{"compound": "N + Re system (two neutral atoms in free space)", "system": "lowest electronic state found, relative to the separate atoms", "method": "scalar-relativistic LDA", "remark": "not checked against measurements", "interatomic potential at 0.2 Å [eV]": 8248.5, "interatomic potential at 0.25 Å [eV]": 5043.3, "interatomic potential at 0.3 Å [eV]": 3280.6, "interatomic potential at 0.35 Å [eV]": 2197.5, "interatomic potential at 0.4 Å [eV]": 1512.2, "interatomic potential at 0.45 Å [eV]": 1071.0}
{"compound": "dissociation of SnHBr3⁻ into SnBr3 and H⁻ in the gas phase", "method": "ωB97M-V//ωB97X-D3(BJ)", "remark": "not checked against measurements", "0 K dissociation energy [eV]": 4.11}
{"compound": "a-InGaZnO (In:Ga:Zn = 3:1:1)", "system": "In atom (bonded to 6 O; to 5 O without the defect; 3.04 Å from the defect) at interstitial H (charge -1; as H on metal; nearest metals In at 1.8 Å, Ga at 1.9 Å, In at 2.8 Å, In at 3.0 Å and In at 3.2 Å)", "method": "HSE06 on r2SCAN geometries", "remark": "such values missed their lab check, which had only other elements; a learned potential made the glass; usually not the lowest form at this charge", "¹¹⁵In NMR quadrupolar coupling parameter C_Q [MHz]": 230}
{"compound": "gaseous SiCl3(NEt2)", "system": "name: trichloro(diethylamino)silane", "method": "ωB97X-D3(BJ)", "ZPE correction [eV]": 3.997}
{"compound": "CH3NCH(O)O* dissociation into CH3N* and HCOO* on Cu(111)", "method": "harmonic transition-state theory on optB88-vdW//rev-vdW-DF2", "remark": "the same calculation in rev-vdW-DF2 missed its lab check on barriers", "200 °C forward rate constant, log10(k/s⁻¹)": 9.3, "300 °C forward rate constant, log10(k/s⁻¹)": 10.0, "400 °C forward rate constant, log10(k/s⁻¹)": 10.5, "log10 of the reverse reaction rate per site in s⁻¹ at unit coverages and 300 °C": -1.3}
{"compound": "NiSi", "space_group": "Pmmn", "system": "with the a axis shorter than b", "method": "r2SCAN + SOC", "remark": "not checked against measurements", "A_FS (sum of spin-up and spin-down) [Å⁻²]": 22.6, "Fermi velocity averaged over the Fermi surface [×10⁵ m/s]": 7.12, "DOS at E_F [states/(eV atom)]": 0.252}
{"compound": "the aqueous cleavage of the Ge-O bond of Ge(OH)2F-OSiH3 (a cluster model of SiGe's oxide) by H2O2 (keeping its O-O bond)", "system": "3 further explicit waters, etchant at 1 mol/L, associative path", "method": "LC-ωPBE-D3(BJ)/SMD//B3LYP-D4", "remark": "this method missed its lab check", "ΔG‡ at 25 °C (maximum rise in G from the reactants or any prior minimum) [kJ mol⁻¹]": 58.0, "lg(k/s⁻¹) per bond from Eyring theory at 25 °C and c(etchant) = 1 mol/L": 2.6}
{"compound": "cubic TiC", "method": "optB88-vdW//rev-vdW-DF2", "remark": "not checked against measurements", "E_f [eV atom⁻¹]": -0.9, "experiment": "formation enthalpy -184.1 kJ/mol, or -0.95401 eV/atom (NaCl type, 298 K)"}